DFT results

TiGeSi (space group Fdd2), (010) surface, 10.8 Å film
functional: PET-OMat-S (machine-learned potential)
γ_surf: 1.51 J/m²

Nb2AsP (space group Imm2)
functional: DFT-PBEsol
remark: doubtful: it includes the strain energy of another functional's geometry
formation energy from the elements: -0.91 eV per atom

Mg4AlSb (space group R-3m), neutral magnesium self-interstitial, 24-atom supercell
functional: SCAN
remark: doubtful
average DOS within approximately ±0.4 eV of the Fermi level: 0.244 states/eV per atom

Ga2TeSe (space group R3m), 2D slab, 1-layer
functional: DFT (LDA)
remark: doubtful: it includes the strain energy of another functional's geometry
formation energy from the elements: -0.35 eV per atom

β-diniobium nitride
functional: DFT-PBEsol
V/N: 13.2 Å3/atom

MnCoBi2Sb2 (space group Pm)
functional: SevenNet-l3i5 (machine-learned potential)
remark: doubtful: the cell and its end members may not have kept one structure
ΔH_mix relative to MnCoSb4 (P2/m) and MnCoBi4 (P2/m): 5.472 meV per atom

rock-salt ScN (space group Fm-3m), (110) surface, 9.6 Å film
functional: hybrid DFT (HSE06)
ionisation energy: 3.95 eV

Hf2MoWO10 (space group Cm)
functional: LAK
remark: doubtful: the average over energy may be far from the value at the Fermi level itself, and can even change the other way
average DOS within approximately ±0.4 eV of the Fermi level: 0.006 states/eV per atom

LuNbO4 (lutetium niobate) (space group P2_1), (001) slab, 5.3 Å thick film
functional: DFT-PBE
mean NN distance: 2.015 Å
film thickness measured between the outermost atomic centers: 4.293 Å
shortest nearest-neighbor distance: 1.940 Å

CoCuAl2 (space group P4/mmm)
functional: DFT-PBE
a: 2.887 Å
unit-cell edge length c: 6.001 Å

Pb6SeTe5 (space group P-1), substitutional phosphorus impurity at the tellurium site (site 2 of 3), sublattice concentration 1/10
functional: DFT-PBE
ΔE_sub: 1.51 eV

Zn3CdTe4 (space group P-43m)
functional: SevenNet-0 (machine-learned potential)
ΔH_mix relative to ZnTe (R3m) and CdTe (R3m): 6.254 meV per atom

PbSnSeTe (space group R3m), (11-20) surface, 6.6 Å film
functional: PET-MAD-S 1.6 (machine-learned potential)
γ_surf: 0.44 J/m²

kieserite-type MgH2SeO5 (space group C2/c), In substituting for Mg, 1 in 4
functional: DFT (r2SCAN)
theoretical widest DOS gap near the Fermi level EF: 3.571 eV
theoretical energy gap between occupied and unoccupied states: 0.000 eV

Ga3Al2PSb4 (space group Imm2), (100) slab, 8.5 Å thick film
functional: DFT-PBE
ionisation energy: 4.58 eV

MoS2, neutral Mo vacancy in a sheet, 36-atom cell
functional: DFT-PBEsol
theoretical widest DOS gap near the Fermi level EF: 0.570 eV
theoretical energy gap between occupied and unoccupied states: 0.130 eV

3C-silver, (111) slab, 7.2 Å thick film
functional: PBE+D3(BJ)
work function φ: 4.59 eV
measured: work function 4.46 eV (single crystal, (111) face)

Ge2Sc2Te5 (space group P-3m1), neutral hydrogen in an interstitial position, 36-site supercell, all Δμ = 0 relative to the elemental phases
functional: MACE-MPA-0 (machine-learned potential)
remark: doubtful: it includes the strain energy of another functional's geometry
formation energy E_f: 1.95 eV

Li4S3O (space group P3m1)
functional: DFT-PBEsol
V/N: 13.9 Å3/atom

PtPdSi2 (space group Pmn2_1)
functional: DFT (LDA)
average DOS within approximately ±0.2 eV of the Fermi level: 0.246 states/eV per atom

Sn3SiO8 (space group R-3)
functional: DFT-PBE
a: 6.964 Å
unit-cell edge length c: 8.895 Å
ρ: 6.830 g/cm^3
mean NN distance: 1.924 Å
mean interatomic distance between tin and its 6 nearest neighbouring atoms: 2.109 Å

WMo2S3Se3 (space group Cm), 2D slab, 1-layer
functional: DFT-PBE
theoretical lowest direct bandgap: 1.612 eV

HfTiSi2 (space group P2_1/m), (110) slab, 12.0 Å thick film
functional: DFT (r2SCAN)
theoretical Eg: 0.00 eV

HfSnTe3S (space group Pm)
functional: PBE+D3(BJ)
V/N: 29.2 Å3/atom

TiMoC (space group P3m1), neutral molybdenum vacancy defect, 27-atom supercell
functional: DFT-PBE
average DOS within approximately ±0.4 eV of the Fermi level: 0.624 states/eV per atom

wurtzite aluminum arsenide, (10-10) slab, 10.4 Å thick film
functional: DFT (LDA)
conduction band minimum below the vacuum level: 4.05 eV
measured: AlAs (zincblende, F-43m): electron affinity 3.5 eV (298 K)

KS (space group P-62m)
functional: DFT (LDA)
theoretical Eg: 1.18 eV

zinc-blende GaP (space group F-43m), Si substituting for Ga, 1 in 16
functional: DFT-PBE
a: 5.496 Å
average nearest-neighbor distance at the 4-coordinate dopant site: 2.300 Å
volume change per atom: -0.407 %

lonsdaleite silicon, (11-20) slab, H-terminated 3.8 Å slab
functional: PBE0@PBE
ionisation energy: 6.44 eV

Fe3Co2Ni (space group Cmmm), (010) slab, 17.5 Å thick film
functional: RPBE
net magnetic moment μ: 2.12 μB per atom

Mg2GeSiN4 (space group Pc), substitutional bismuth impurity at the germanium site, sublattice concentration 1/4
functional: PBE+D3
total spin moment ms of the cell: 1 μB
largest local magnetic moment (spin contribution): 0.233 μB

zincblende gallium arsenide
functional: DFT-PBE
theoretical widest DOS gap near the Fermi level EF: 0.448 eV
theoretical energy gap between occupied and unoccupied states: 0.448 eV
measured: band gap 1.42 eV (300 K, bulk)